DFT results

Task: estimate the r2SCAN result for Mg₅ZnS₃Se₃ in R3.
Answer: calculated E_g 3.17 eV

Q: What does HSE06 give for Ba₄SSe₃ in P4/mmm?
A: The calculated E_g is 2.83 eV.

Q: What does r2SCAN give for Fr₂CdH₄ (francium cadmium hydride) in I4/mmm?
A: The mean atomic volume is 21.5 Å^3/atom.

Q: What does PBEsol give for Ba₂AgO₂I in R-3m?
A: The ε(0) is 8.6.

Task: estimate the PET-OMat-S (machine-learned potential) result for CuCrSe₂ (copper chromium selenide) in R3m.
Answer: formation energy from the elements -0.37 eV atom⁻¹

Task: estimate the PET-OMat-S (machine-learned potential) result for intermetallic ZnLaScCd in F-43m.
Answer: mean atomic volume 25.1 Å^3/atom

Task: estimate the optB86b-vdW result for Pd3HfSe5 in R3.
Answer: N(E) within ~0.2 eV of E_F 0.268 states/eV per atom

Task: estimate the MS2 result for rock salt ScSe in Fm-3m.
Answer: calculated E_g 0.00 eV